crystal  case  theory  remark  isotropic ¹⁷⁷Hf hyperfine coupling a [MHz]  axial ¹⁷⁷Hf hyperfine coupling b (A∥ = a + 2b) [MHz]
m-HfO2  substitutional C impurity at the O site neighboring a substitutional Ta impurity at the Hf site, charge 0, spin 1/2, on the O site with 4 Hf at a mean 2.20 Å, about C1 symmetry, nucleus: Hf with 6 O at 2.03 to 2.29 Å and 1 C at 2.25 Å, 2.25 Å from the atom with the most spin  r2SCAN on HSE06 geometries  hardly checked against measurements for such a metal; this charge is never the stable one; the isotropic part lacks core polarization  28.8  4.80